| Formula | Space group | Method | Remark | Formation energy from the elements [eV per atom] | experimental value |
|---|---|---|---|---|---|
| Hf2ZrSnO8 | No. 25 | r²SCAN | - | -3.23 | - |
| ScAuH2F2 | No. 160 | revTPSS | doubtful: it includes the strain energy of another functional's geometry | -1.39 | - |
| Fe4Pt | No. 166 | BLYP | doubtful: it includes the strain energy of another functional's geometry | -0.09 | - |
| Ba2SrTi3O9 | No. 25 | SevenNet-l3i5 (machine-learned potential) | - | -3.11 | - |
| Sr2OCl2 | No. 65 | r²SCAN | - | -2.75 | - |
| Ga4Sn3Pb | No. 121 | r²SCAN | - | 0.17 | - |
| Au2Cu2SnSb | No. 107 | r²SCAN | doubtful: it includes the strain energy of another functional's geometry | -0.03 | - |
| In2AlSb3 | No. 164 | vdW-DF-C09 | doubtful: it includes the strain energy of another functional's geometry | 0.00 | - |
| PbHg5S6 | No. 6 | PBE | - | -0.18 | - |
| Pt5CoSi2Ge | No. 6 | MACE-MPA-0 (machine-learned potential) | - | -0.51 | - |
| CuIO3 | P63 | PBE | - | -0.14 | - |
| RbKLu2S4 | C2/m | PBE | - | -1.84 | - |
| TaSiC2 | No. 25 | rev-vdW-DF2 | - | 0.43 | - |
| In3Ga | Cmmm | r²SCAN | - | 0.07 | - |
| alpha-GaAsO4 | No. 152 | LDA | doubtful: it includes the strain energy of another functional's geometry | -1.57 | formation enthalpy = -240.6 kcal/mol (298 K) |
| PbSnCl4 | No. 166 | rev-vdW-DF2 | - | -1.19 | - |